Ti3GaB4 [Pmmm] | r2SCAN | formation energy: -0.9 eV/atom